C3GePb4 (space group P-43m) was studied in MACE-MPA-0 (machine-learned potential), where its formation energy per atom equals 1.19 eV per atom.
Within PBE, a two-dimensional structure of CoFeO4 (under an in-plane biaxial strain of +1%) is found to have a density of electronic states g(E) within roughly 0.2 eV on either side of the Fermi level of 0.573 states/eV per atom, a DOS spin polarization near EF of -89.10 % and a maximum spin magnetic moment on a single atom of 1.968 Bohr magnetons.
Hf3NbN4 (space group Pm-3m) was studied in PBEsol, where its volume per atom equals 11.2 A^3/atom.
Within PBEsol, MoO9Re2 (space group P4/mmm) ((100) plane strained biaxially by +1%) is found to have a half-trace of the in-plane stress tensor (compression negative) of 6.286 GPa.